DFT results

Task: estimate the SevenNet-l3i5 (machine-learned potential) result for Cu4CaBaO6 (P21/m).
Answer: bulk modulus 50 GPa

Q: What does rVV10 give for carbon diselenide (CSe2) (Pa-3)?
A: The bulk modulus is 10 GPa.

Q: What does GFN1-xTB (tight binding) give for CSi5 (R32)?
A: The bulk modulus is 105 GPa.

Q: What does SevenNet-0 (machine-learned potential) give for FeTaSb (P63mc)?
A: The bulk modulus is 151 GPa.

Task: estimate the DFT (LDA) result for SrBaTe2 (P4/mmm).
Answer: bulk modulus 37 GPa

Task: estimate the rev-vdW-DF2 result for BaSrSbCl (R3m).
Answer: bulk modulus 24 GPa

Q: What does MACE-MPA-0 (machine-learned potential) give for MgCoAgIn (P-42m)?
A: The bulk modulus is 84 GPa.

Q: What does DFT-PBEsol give for Hf2FeIr2NiAl2 (P-4m2)?
A: The bulk modulus is 209 GPa.

Q: What does PET-OMAD-S (machine-learned potential) give for HgPbSSe (P2/m)?
A: The bulk modulus is 60 GPa.

Task: estimate the DFT-r2SCAN result for Sn4CuPdNi2 (P-3m1).
Answer: bulk modulus 115 GPa

Task: estimate the DFT-r2SCAN result for PtTiSi (P-62m).
Answer: bulk modulus 203 GPa

Task: estimate the PET-OMat-S (machine-learned potential) result for Bi4Cu2Ag (R-3m).
Answer: bulk modulus 56 GPa

Q: What does PET-OMat-S (machine-learned potential) give for Sn3In3Pd4 (P-1)?
A: The bulk modulus is 78 GPa.

Task: estimate the PET-OMat-S+D3(BJ) (machine-learned potential) result for C10H4Cl2N4Se4 (P21/c) (remark: doubtful: it relaxed to a cell whose proportions differ from the given one's by over 8%).
Answer: bulk modulus 14 GPa

Task: estimate the PET-OMat-S (machine-learned potential) result for CrGe2 (P6222).
Answer: bulk modulus 170 GPa

Q: What does PET-OMat-S (machine-learned potential) give for Cs8SeSTe2 (P2/m)?
A: The bulk modulus is 11 GPa.